DFT results

When Ni$_3$Pd$_3$Ge$_2$Si (P$\bar{6}$2m) is calculated with SG4, the volume per atom is 12.9 Å³ per atom.

We ran r2SCAN+D3(BJ)-ATM on BiInSb2S6 (R3m) and found that its formation enthalpy is -0.47 eV per atom.

We ran r2SCAN meta-GGA on Hg2SnSiAs4 (I-42m) and found that its formation enthalpy is -0.01 eV per atom.

We ran DFT-LDA on ordered Rb0.5K1.5O (P-4m2) and found that its volume per atom is 20.4 Å³ per atom.

We ran WC on CaNaAsO$_4$ (I$\bar{4}$) and found that its formation enthalpy is -1.97 eV per atom.

We ran MACE-MPA-0 (machine-learned potential) on Ga4AlP3As2 (Imm2) and found that its G$_H$ is 41.32 GPa, its Hill-averaged Young's modulus is 105.7 GPa, its Hill-averaged Poisson ratio is 0.279, its empirically predicted hardness H$_V$ is 6.240 GPa, its isotropic aggregate V$_P$ is 5.691 km/s and its transverse wave speed c$_T$ in a polycrystalline solid is 3.151 km/s.

When Ga$_3$BNAs$_3$ (Pmm2) is calculated with PET-OMat-S (machine-learned potential) (remark: without LO-TO splitting), the highest phonon wavenumber at q = 0 (without LO–TO splitting) is 597 cm-1.

When PbO (P63/mmc) is calculated with DFT-LDA, the frequency of the lowest Γ-point optical mode (negative values denote imaginary frequencies) is -141.2 cm-1.

When La$_4$As$_3$Sb (Cmmm) is calculated with DFT-LDA, the volume per atom is 29.1 Å³ per atom.

When Zr$_3$BN (R32) is calculated with DFT-LDA (remark: doubtful: it includes the strain energy of another functional's geometry), the formation enthalpy is -1.20 eV per atom.

We ran PET-MAD-S 1.6+D3(BJ) (machine-learned potential) on the tungsten aluminum oxide WAlO$_4$ (C2/m) and found that its frequency of the lowest Γ-point optical mode (negative values denote imaginary frequencies) is 160.3 cm-1.

When Pb2SnGeP4 (I-4) (on the lattice of Cd2SnGeP4) is calculated with PET-MAD-S 1.6 (machine-learned potential), the frequency of the lowest Γ-point optical mode (negative values denote imaginary frequencies) is -92.93 cm-1.